Q: What does ωB97M-V/SMD//B3LYP-D4 with no outer waters give for [Fe(C3H4N2)(H2O)5]2+ in water (octahedral, quintet, ligand bound by 1 ring N, protonated at ring N; ligand, in any protonation state: pyrazole)?
A: The Fe–ligand Wiberg bond order (ring N donor) is 0.22, the lowest Fe–OH2 Wiberg bond index is 0.12 and the max. WBI(Fe–OH2) is 0.16.

Task: estimate the ωB97M-V/SMD//B3LYP-D4 with no outer waters result for [Fe(C2H3N3)(OH)(H2O)4]2+ in water (octahedral, sextet, ligand bound by 1 ring N, protonated at ring N; ligand, in any protonation state: 1,2,4-triazole).
Answer: Fe–ligand Wiberg bond order (ring N donor) 0.27, Wiberg index for the iron–hydroxide bond 0.71, lowest Fe–OH2 Wiberg bond index 0.16 and max. WBI(Fe–OH2) 0.22

Q: What does ωB97M-V/SMD//B3LYP-D4 with no outer waters give for aqueous [Fe(C3H3NS)(H2O)5]³⁺ (octahedral, sextet, ligand bound by 1 ring N; ligand, in any protonation state: thiazole)?
A: The Fe–ligand Wiberg bond order (ring N donor) is 0.31, the lowest Fe–OH2 Wiberg bond index is 0.23 and the max. WBI(Fe–OH2) is 0.26.